{"formula": "Sigma 17 (530)[001] symmetrical tilt GB in silicon with the diamond structure", "xc": "DFT-r2SCAN", "remark": "not checked against measurements", "grain boundary energy [J/m²]": 0.644, "excess volume per area [Å]": 0.01}
{"formula": "the Σ9 (221)[1-10] symmetric tilt grain boundary in fcc Rh", "xc": "DFT-r2SCAN", "remark": "this method missed its lab check", "grain boundary energy [J/m²]": 1.179, "excess volume per area [Å]": 0.27}
{"formula": "asymmetric 43.2° grain boundary (5 -8 4)/(-10 -2 1) (Σ35) in CsCl-type IrAl", "xc": "DFT-PBEsol", "remark": "not checked against measurements", "grain boundary energy [J/m²]": 1.56}
{"formula": "the asymmetric 90° grain boundary (1 0 1)/(1 1 -2) in MnP-type RhSi", "xc": "DFT-PBEsol", "remark": "not checked against measurements", "grain boundary energy [J/m²]": 0.92}
{"formula": "Σ83 (119)[1-10] symmetric tilt grain boundary in rock-salt MgO", "xc": "DFT-HSE06", "remark": "not checked against measurements", "grain boundary energy [J/m²]": 1.968}
{"formula": "Σ27 (115)[1-10] symmetric tilt grain boundary in diamond-cubic Ge", "xc": "DFT-r2SCAN", "remark": "not checked against measurements", "grain boundary energy [J/m²]": 0.435, "excess volume per area [Å]": 0.56}
{"formula": "the Σ3 (55-4)/(-1-18)[1-10] asymmetric tilt grain boundary in fcc Al", "xc": "DFT-PBEsol", "remark": "the same calculation in r2SCAN missed its lab check", "grain boundary energy [J/m²]": 0.416}
{"formula": "Σ27 (115)[1-10] symmetric tilt grain boundary in bcc Mo", "xc": "DFT-r2SCAN", "remark": "this method missed its lab check", "grain boundary energy [J/m²]": 2.289, "excess volume per area [Å]": 0.29}
{"formula": "Σ65 (11 3 0)[001] symmetric tilt grain boundary in bcc W", "xc": "DFT-PBEsol", "remark": "the same calculation in r2SCAN missed its lab check", "grain boundary energy [J/m²]": 2.625}
{"formula": "Σ19 [-111](532) symmetric tilt boundary in face-centred cubic Ir", "xc": "DFT-PBEsol", "remark": "the same calculation in r2SCAN missed its lab check", "grain boundary energy [J/m²]": 1.718}
{"formula": "asymmetric 75° grain boundary (1 -4 2)/(-1 0 6) in L10 TiAl", "xc": "RPBE", "remark": "not checked against measurements; sensitive to the k-points", "grain boundary energy [J/m²]": 1.16}
{"formula": "Σ39 (752)[-111] symmetric tilt grain boundary in fcc Cu", "xc": "DFT-PBEsol", "remark": "the same calculation in r2SCAN missed its lab check", "grain boundary energy [J/m²]": 1.006}
{"formula": "C11b WSi₂ (-4 7 -1)/(1 -6 13) 67° asymmetric grain boundary", "xc": "RPBE", "remark": "not checked against measurements", "grain boundary energy [J/m²]": 1.99}
{"formula": "(30-32) twin plane in WC-type WC", "xc": "DFT-PBEsol", "remark": "not checked against measurements", "grain boundary energy [J/m²]": 3.470}
{"formula": "Σ9 (114)[1-10] symmetric tilt grain boundary in bcc Fe", "xc": "DFT-r2SCAN", "remark": "this method missed its lab check; r2SCAN probably overstates its magnetism", "grain boundary energy [J/m²]": 1.486, "excess volume per area [Å]": 0.28}
{"formula": "Σ33 [1-10](441) symmetrical tilt grain boundary in face-centered cubic silver", "xc": "RPBE", "remark": "the same calculation in r2SCAN missed its lab check; a lower structure may exist; may depend on the cell's size", "grain boundary energy [J/m²]": 0.377}
{"formula": "Σ19 (116)[1-10] symmetric tilt grain boundary in bcc Ta", "xc": "DFT-r2SCAN", "remark": "this method missed its lab check", "grain boundary energy [J/m²]": 1.442, "excess volume per area [Å]": 0.07}
{"formula": "Σ17 (530)[001] symmetric tilt grain boundary in C11b MoSi2", "xc": "RPBE", "remark": "not checked against measurements", "grain boundary energy [J/m²]": 1.570}
{"formula": "Σ11 (554)/(-1-18)[1-10] asymmetric tilt grain boundary in bcc Nb", "xc": "RPBE", "remark": "the same calculation in r2SCAN missed its lab check", "grain boundary energy [J/m²]": 1.196}
{"formula": "C54 TiSi₂ 60° (1 2 0)/(-1 5 0) asymmetric GB", "case": "axes labelled so that a < b < c", "xc": "DFT-PBEsol", "remark": "not checked against measurements", "grain boundary energy [J/m²]": 0.95}
{"formula": "symmetric tilt boundary on the (20-23) plane of hcp hafnium, rotation axis [1-210]", "xc": "DFT-r2SCAN", "remark": "this method missed its lab check", "grain boundary energy [J/m²]": 0.799, "excess volume per area [Å]": 0.09}
{"formula": "(111)[1-10] STGB in rutile TiO₂", "xc": "DFT-PBEsol", "remark": "not checked against measurements; may depend on the cell's size", "grain boundary energy [J/m²]": 0.618}
{"formula": "Σ43 (335)[1-10] symmetric tilt grain boundary in rock-salt ZrN", "xc": "DFT-PBEsol", "remark": "not checked against measurements", "grain boundary energy [J/m²]": 2.496}
{"formula": "Σ29 (520)[001] symmetric tilt grain boundary in CsCl-type NiAl", "xc": "DFT-PBEsol", "remark": "not checked against measurements", "grain boundary energy [J/m²]": 1.262}